We ran WC on InAl5Sb2As4 [Pm, #6] (remark: doubtful: it includes the strain energy of another functional's geometry) and found that its energy of mixing from InAl5Sb6 and InAl5As6 in the Pm structure is 31.53 meV/atom.
We ran DFT (LDA) on InAl5Sb5As [Pm, #6] and found that its energy of mixing from InAl5Sb6 and InAl5As6 in the Pm structure is 10.13 meV/atom.